First-principles data

MgO₅V₂ [Cmcm] was studied in r2SCAN+U, where its mass per unit volume equals 3.39 g/cm³.
Within r2SCAN+rVV10, Cd₂Te₃Zn [Cc] is found to have a mass per unit volume of 5.76 g/cm³, an energy relative to competing phases of 4 meV/atom and a crystal binding energy relative to isolated atoms of 2.48 eV per atom.
Al₂CaO₁₆Si₆ [P1] was studied in DFT-r2SCAN, where its mass per unit volume equals 2.45 g/cm³, its energy relative to competing phases equals 42 meV/atom and its crystal binding energy relative to isolated atoms equals 6.38 eV per atom.
Within DFT-r2SCAN, Ga2AlTe3 [C2/m] is found to have a mass per unit volume of 4.69 g/cm³, an energy relative to competing phases of -1 meV/atom and a crystal binding energy relative to isolated atoms of 3.14 eV per atom.
Sc5CO5 [C2/m] was studied in DFT-r2SCAN, where its mass per unit volume equals 4.01 g/cm³, its energy relative to competing phases equals 57 meV/atom, its crystal binding energy relative to isolated atoms equals 6.91 eV per atom and its D(E_F) equals 0.18 per eV per atom.
Si₄W₃ [I4/mmm] was studied in DFT-r2SCAN, where its mass per unit volume equals 11.47 g/cm³, its energy relative to competing phases equals -3 meV/atom, its crystal binding energy relative to isolated atoms equals 6.35 eV per atom and its D(E_F) equals 0.15 per eV per atom.
Within DFT-r2SCAN, Nb2Fe3Co [P63/mmc] is found to have a mass per unit volume of 8.40 g/cm³, an energy relative to competing phases of 52 meV/atom, a crystal binding energy relative to isolated atoms of 5.31 eV per atom and a D(E_F) of 1.12 per eV per atom.
Within DFT-r2SCAN, C₄HfUZr₂ [R3m] is found to have a mass per unit volume of 9.90 g/cm³, an energy relative to competing phases of 14 meV/atom, a crystal binding energy relative to isolated atoms of 7.54 eV per atom and a D(E_F) of 0.38 per eV per atom.
Within DFT-r2SCAN, AsCuIn₂Te₂ [I4̄m2] is found to have a mass per unit volume of 5.81 g/cm³, an energy relative to competing phases of 2 meV/atom and a crystal binding energy relative to isolated atoms of 3.05 eV per atom.
Within r2SCAN+U, Cu6FeO8 [Fm-3m] is found to have a mass per unit volume of 5.05 g/cm³, an energy relative to competing phases of 80 meV/atom and a D(E_F) of 0.01 per eV per atom.
Hf₂Ni [I4/mcm] was studied in DFT-r2SCAN, where its mass per unit volume equals 12.98 g/cm³, its energy relative to competing phases equals 13 meV/atom, its crystal binding energy relative to isolated atoms equals 6.11 eV per atom and its D(E_F) equals 0.65 per eV per atom.
AgAsIn₂S₂ [I4̄m2] was studied in r2SCAN+rVV10, where its mass per unit volume equals 5.17 g/cm³, its energy relative to competing phases equals 54 meV/atom and its crystal binding energy relative to isolated atoms equals 3.41 eV per atom.
Cs2WO4 [Pnma] was studied in r2SCAN+rVV10, where its mass per unit volume equals 5.38 g/cm³, its energy relative to competing phases equals -113 meV/atom and its crystal binding energy relative to isolated atoms equals 5.43 eV per atom.
calcium nickel nitride [P4₂/mmc] was studied in DFT-r2SCAN, where its mass per unit volume equals 4.28 g/cm³ and its crystal binding energy relative to isolated atoms equals 4.60 eV per atom.
Ti3Mn [Immm] was studied in DFT-r2SCAN, where its mass per unit volume equals 5.44 g/cm³, its energy relative to competing phases equals 2 meV/atom, its crystal binding energy relative to isolated atoms equals 4.38 eV per atom and its D(E_F) equals 0.66 per eV per atom.
Ag₂CdS₃SeSi [Cm] was studied in r2SCAN+rVV10, where its mass per unit volume equals 4.87 g/cm³, its energy relative to competing phases equals 27 meV/atom and its crystal binding energy relative to isolated atoms equals 3.56 eV per atom.
Within r2SCAN+rVV10, CuORb [I4/mmm] is found to have a mass per unit volume of 4.30 g/cm³, an energy relative to competing phases of -55 meV/atom and a crystal binding energy relative to isolated atoms of 3.68 eV per atom.
In₄LiSr [Immm] was studied in DFT-r2SCAN, where its mass per unit volume equals 5.63 g/cm³, its energy relative to competing phases equals 23 meV/atom, its crystal binding energy relative to isolated atoms equals 2.59 eV per atom and its D(E_F) equals 0.25 per eV per atom.
Within DFT-r2SCAN, Bi₄Nb₂O₁₁ [P1̄] is found to have a mass per unit volume of 8.02 g/cm³, an energy relative to competing phases of -2 meV/atom and a crystal binding energy relative to isolated atoms of 5.14 eV per atom.
Fe₈Ga [I4/mmm] was studied in DFT-r2SCAN, where its mass per unit volume equals 7.97 g/cm³, its energy relative to competing phases equals 18 meV/atom, its crystal binding energy relative to isolated atoms equals 4.50 eV per atom and its D(E_F) equals 0.54 per eV per atom.
Within r2SCAN+rVV10, SbScTe₃ [Pnma] is found to have a mass per unit volume of 5.60 g/cm³, an energy relative to competing phases of 23 meV/atom and a crystal binding energy relative to isolated atoms of 3.64 eV per atom.
Within DFT-r2SCAN, lanthanum orthoarsenate [I4₁/amd] is found to have a mass per unit volume of 5.13 g/cm³, an energy relative to competing phases of 15 meV/atom and a crystal binding energy relative to isolated atoms of 5.62 eV per atom.
Within DFT-r2SCAN, hexagonal perovskite RbMgH3 [P63/mmc] is found to have a mass per unit volume of 2.62 g/cm³, an energy relative to competing phases of -13 meV/atom and a crystal binding energy relative to isolated atoms of 2.23 eV per atom.
Within DFT-r2SCAN, Cu₂GeO₃ [Cmc2₁] is found to have a mass per unit volume of 5.42 g/cm³, an energy relative to competing phases of 153 meV/atom and a crystal binding energy relative to isolated atoms of 4.38 eV per atom.